Simulation summary

When amorphous Ag–Sb–Te–S (11 at.% Ag, 33 at.% Sb, 17 at.% Te and 39 at.% S) is calculated with r²SCAN+rVV10 (remark: a learned potential made the glass; this method failed its lab check; its conductivities tend to be low), the thermal conductivity (Allen-Feldman, 100 K) is 0.150 W m⁻¹ K⁻¹, the thermal conductivity (Allen-Feldman, 150 K) is 0.162 W m⁻¹ K⁻¹, the thermal conductivity (Allen-Feldman, 200 K) is 0.168 W m⁻¹ K⁻¹, the thermal conductivity (Allen-Feldman, 250 K) is 0.171 W m⁻¹ K⁻¹, the thermal conductivity (Allen-Feldman, 400 K) is 0.175 W m⁻¹ K⁻¹ and the thermal conductivity (Allen-Feldman, 500 K) is 0.175 W m⁻¹ K⁻¹.
We ran r²SCAN+rVV10 on amorphous Al29Ta27Hf25Si19 oxide (remark: a learned potential made the glass; this method failed its lab check; its conductivities tend to be low) and found that its thermal conductivity (Allen-Feldman, 100 K) is 0.345 W m⁻¹ K⁻¹, its thermal conductivity (Allen-Feldman, 150 K) is 0.476 W m⁻¹ K⁻¹, its thermal conductivity (Allen-Feldman, 200 K) is 0.574 W m⁻¹ K⁻¹, its thermal conductivity (Allen-Feldman, 250 K) is 0.648 W m⁻¹ K⁻¹, its thermal conductivity (Allen-Feldman, 400 K) is 0.778 W m⁻¹ K⁻¹ and its thermal conductivity (Allen-Feldman, 500 K) is 0.822 W m⁻¹ K⁻¹.